Simulation summary

According to r2SCAN meta-GGA, LiAu2 (Fd-3m) has a volume of 19.2 Å^3/atom. According to r2SCAN meta-GGA, rhombohedral LiS2Sc (R-3m) has a volume of 17.9 Å^3/atom. According to r2SCAN meta-GGA, tetragonal NaPb2Tl4Tm (I4/mmm) has a volume of 27.5 Å^3/atom. According to HSE06 hybrid DFT, orthorhombic Ge5Si (Imm2) has a volume of 22.4 Å^3/atom. At the optB86b-vdW level, monoclinic CaNSr (C2/m) shows a volume of 26.0 Å^3/atom. According to r2SCAN meta-GGA, orthorhombic SbSiZr (Pnma) has a volume of 20.6 Å^3/atom. According to r²SCAN+rVV10, monoclinic BiCaIS2 (C2/m) has a volume of 28.7 Å^3/atom. According to r2SCAN meta-GGA, cubic HfO (hafnium monoxide) (Pm-3m) has a volume of 13.7 Å^3/atom.